vacancy on the Si site near the interface of SiO2 and relaxed Si0.75Ge0.25 (001), 1.2 Å into the Si0.75Ge0.25 from interface 1, at a site bonded to 1 Ge + 1 O + 2 Si by r2SCAN (remark: one site in one model; shallow levels aren't counted; includes a wider rearrangement of the stack; its rebonding leaves an atom further out short of a bond) → thermodynamically stable charge state for EF at the Si0.75Ge0.25 valence band maximum 0.00 e, lowest-energy charge state with the Fermi level at the Si0.75Ge0.25 CBM -1 e
Se on Si's site near the interface of pseudomorphic Si0.75Ge0.25 on Si(001), 2.0 Å from interface 1 into the Si, bonded to 4 Si atoms by TASK (remark: one site in one model; shallow levels aren't counted) → thermodynamically stable charge state for EF at the Si0.75Ge0.25 valence band maximum 2 e, lowest-energy charge state with the Fermi level at the Si0.75Ge0.25 CBM 0.00 e